Calculated properties

RbLiGeF6 in No. 149 / HSE06 hybrid DFT / a-axis lattice constant 5.194 Å / c lattice constant 6.071 Å / ρ 3.266 g/cm^3 / mean distance to the closest neighbouring atom 1.946 Å